Relaxed structures from a DFT study of the aqueous oxidation of the Si-H bond of Si(SiH3)3-H (a cluster model of silicon) by H2O2 with H3O⁺; 3 further explicit waters, its parts already together, one-step oxidation

They can include metastable forms and fragments. Learned potentials proposed many of the starting structures.

The products' complex (21 H, 6 O and 4 Si atoms, charge +1, singlet), relaxed in B3LYP-D4 in a continuum of water:
31
pbc="F F F"
Si 2.667 0.912 1.881
Si 1.788 -0.666 0.371
Si 3.525 -1.763 -0.767
Si 0.518 -2.251 1.567
H 0.303 0.872 -0.486
O 0.839 0.09 -0.793
O -3.032 0.083 -1.317
O -2.254 2.39 -2.113
O -2.618 0.53 1.251
O -1.082 -1.379 -2.016
O -0.663 2.129 0.099
H 1.582 1.57 2.658
H 3.577 0.221 2.833
H 3.435 1.964 1.163
H 4.4 -0.79 -1.474
H 2.973 -2.715 -1.769
H 4.347 -2.525 0.21
H 0.021 -3.332 0.675
H 1.353 -2.865 2.634
H -0.66 -1.607 2.211
H -0.31 -0.87 -1.657
H -2.941 0.175 -0.317
H -2.917 3.095 -2.053
H -1.641 2.532 -1.353
H -2.804 1.016 -1.693
H -2.276 -0.211 1.777
H -3.37 0.883 1.755
H -0.961 -1.403 -2.978
H -2.264 -0.546 -1.631
H -1.32 1.676 0.675
H -0.217 2.786 0.656

The reactants' complex (21 H, 6 O and 4 Si atoms, charge +1, singlet), relaxed in B3LYP-D4 in a continuum of water:
31
pbc="F F F"
Si -3.17 -1.537 1.318
Si -1.788 0.237 1.986
Si -1.645 1.795 0.237
Si -2.666 1.276 3.899
H -0.433 -0.298 2.297
O 2.537 0.747 -0.576
O 1.591 0.33 0.415
O 0.453 -1.709 -0.737
O 1.293 1.259 -2.676
O 1.869 -1.565 -3.088
O 3.979 -1.22 -1.113
H -4.54 -1.033 1.035
H -2.636 -2.165 0.079
H -3.258 -2.58 2.374
H -1.26 1.137 -1.04
H -2.977 2.428 0.041
H -0.659 2.866 0.537
H -2.766 0.313 5.028
H -4.026 1.8 3.604
H -1.807 2.413 4.325
H 1.998 1.002 -1.459
H 3.955 -1.904 -0.422
H -0.495 -1.585 -0.903
H 1.688 -0.614 -3.218
H 1.113 -0.459 -0.025
H 1.609 2.051 -3.142
H 0.344 1.403 -2.515
H 0.878 -1.737 -1.632
H 2.723 -1.573 -2.614
H 4.918 -0.999 -1.236
H 3.177 -0.079 -0.778
